GFN1-xTB (tight binding) gives Mo1 S2 Se2 W1 (space group P3m1) (m/n superlattice, m = 4, n = 4) (remark: doubtful: it relaxed to a cell whose proportions differ from the given one's by over 8%) a B0 of 55 GPa. PET-OMat-S (machine-learned potential) gives Co3 Ge1 Si1 (space group P-6m2) (m/n superlattice, m = 1, n = 1) a B0 of 175 GPa.